Computed values

CrTa2S6 in P-31m, no. 162 / vdW-DF-cx (remark: doubtful: it includes the strain energy of another functional's geometry) / TaS2–CrS2 mixing energy (P-3m1 endmembers as reference): -39.73 meV/atom
Cr2TaS6 in P-31m, no. 162 / r2SCAN (remark: doubtful: it includes the strain energy of another functional's geometry) / TaS2–CrS2 mixing energy (P-3m1 endmembers as reference): -268.0 meV/atom